First-principles data

Q: What does r2SCAN with HSE06 band edges + a polaron self-interaction correction give for Zn substituting for Al in normal spinel MgAl<sub>2</sub>O<sub>4</sub> (at the chemical-potential limit giving the lowest formation energy, Δμ(Zn) = -2.35 eV, Δμ(Al) = -6.77 eV (elemental references)) (remark: not checked against measurements)?
A: The formation energy in the 0 charge state with the Fermi level at the valence band maximum is 1.45 eV.

Task: estimate the r2SCAN with HSE06 band edges result for Mn at an interstitial site in cubic Ga<sub>3</sub>AlP<sub>4</sub> [P-43m, No. 215] (alloy with ordered site occupancies, growth conditions best suited to forming the defect, μ_Mn − μ_Mn(elemental) = -0.48 eV) (remark: a lower state may be missing; the defect may not keep this charge in a larger cell; not checked against measurements).
Answer: formation energy in the -1 charge state with the Fermi level at the valence band maximum 5.60 eV and formation energy in the -2 charge state with the Fermi level at the valence band maximum 8.24 eV